Computed values

Na₃ON₃ [No. 166] by r²SCANh => net moment 0.00 μB per atom
MnCoF₆ [No. 148] by r²SCAN+U => computed band gap 1.71 eV
AlAu₂Ca [No. 166] by r²SCAN => density 8.83 g/cm³, energy above competing phases 41 meV/atom, cohesive energy 3.81 eV/atom, states at Fermi level 0.43 per eV per atom
AlLa₃ [No. 166] by r²SCAN (remark: the magnetic order is undecided) => largest atomic moment 0.19 μB, magnetisation 0.06 T, size of the spin polarisation at Fermi level 9 %, lead of parallel spins over the best other order 0.7 meV per magnetic atom